Calculated properties

With r2SCAN+rVV10, we obtain for the etch step *MoF4 + *F → MoF5(g) (the Mo is an adatom, and takes F from the terrace) on Mo(110) at a terrace loading of 3.6 F/nm² (1.12 nm² cell) (remark: not checked against measurements; the open-shell product is less sure) a reaction energy (to the separated products) of 5.54 eV and a desorption energy of the gaseous product of 4.74 eV.

Calculations on Pca21-phase HfO2 doped with 6.25% La and 6.25% Gd (cation-site basis) and containing 3.12% compensating O vacancies (O-site basis) (stress-free, one quasi-random Hf28La2Gd2O62 cell, single domain, axis 1 the long one and 3 along the polarization as counted from fluorite) with PBEsol (remark: not checked against measurements) yield a piezoelectric constant e33 of -0.74 C/m², a piezoelectric constant e31 of -0.09 C/m², a piezoelectric constant e32 of -0.87 C/m², a piezoelectric constant e15 of 0.08 C/m² and a piezoelectric constant e24 of 0.88 C/m².

Calculations on gaseous SiHBr3 (name: tribromosilane) with binary-encounter-Bethe (BEB) theory on Hartree-Fock orbitals with an ωB97M-V threshold (remark: not checked against measurements) yield a total electron-impact ionization cross section at 100 eV of 13.4 Å², a total electron-impact ionization cross section at 200 eV of 10.1 Å², a total electron-impact ionization cross section at 500 eV of 5.63 Å² and a total electron-impact ionization cross section at 1000 eV of 3.34 Å².

With optB88-vdW//r2SCAN+rVV10, we obtain for the reaction OH* + PhCOOH → C7H5O2* + H2O (PhCOOH = benzoic acid) on OH-terminated amorphous Al2O3 (7.2 OH nm⁻²) (1.11 nm² cell) (remark: not checked against measurements; one patch of a glass that a learned potential made; other bonds change too; the slab has a lower form) a reaction energy (from the separated reactants to the separated products) of -0.83 eV and a desorption energy of the gaseous product of 0.43 eV.

With r²SCAN, we obtain for S on O's site in monoclinic HfO2 [P21/c] (on the O site with 3 Hf neighbours at a mean 2.08 Å, net spin 0 μB at charge 0 and 1 μB at charge -1) (remark: one charge would lose its carrier to a band; the host also self-traps holes; such energies were too low in their lab check) a vertical emission energy if radiative (hole capture at charge -1) of 4.21 eV.

Calculations on CH3C(CH)CH on Si-terminated hexagonal MoSi2(10-11) with optB88-vdW//rev-vdW-DF2 (remark: the same calculation in rev-vdW-DF2 missed its lab check) yield a formation energy (against CH4(g) and H2(g)) of 2.68 eV.

With r2SCAN ΔSCF on r2SCAN+rVV10 geometries, we obtain for an F atom (in F4H2NW; bonded to W; accepting 2 H bonds from O; one of 4 alike) of the adsorbed product of the step O-WF5* + NH3 → O-WF4(NH2)* + HF (earlier: WF6 binds at O-H and loses F as HF) on silanol-terminated SiO2 (α-cristobalite, (101) face) with 4.9 single ≡Si–OH sites per nm² (coverage 0.61 per nm²) (remark: not checked against measurements; the product may have lower forms) a core-level F 1s binding-energy shift (relative to F bonded to W in gaseous WF6) of -2.05 eV, an initial-state part of the F 1s shift (relative to F bonded to W in gaseous WF6) of -1.25 eV and a final-state (screening) part of the F 1s shift (relative to F bonded to W in gaseous WF6) of -0.80 eV.

With detailed balance with unit sticking on RPBE//rev-vdW-DF2, we obtain for SiBrI3 adsorbed on Si-terminated Mo3Si(110) (remark: the same calculation in rev-vdW-DF2 missed its lab check on binding energies) a log10 of the desorption rate constant in s⁻¹ (200 °C) of 9.0, a log10 of the desorption rate constant in s⁻¹ (300 °C) of 10.5 and a log10 of the desorption rate constant in s⁻¹ (400 °C) of 11.4.